[HSE06@PBE] ordered Sn₀.₅Si₀.₅O₂ (space group C2), at a pressure of 12 GPa: theoretical bandgap = 3.7 eV
[HSEsol] NaLiH2 (space group P4/mmm), -1% biaxial strain in the (001) plane: theoretical bandgap = 4.6 eV
[GW (G₀W₀@PBEsol)] LiMgAlF6 (space group P312): theoretical bandgap = 12.3 eV
[DFT (LDA)] Sb2S3, sheet: theoretical bandgap = 0.6 eV